InHCl [I4/mmm] (4 GPa) was studied in LDA, where its atomic volume equals 17.9 Å^3/atom.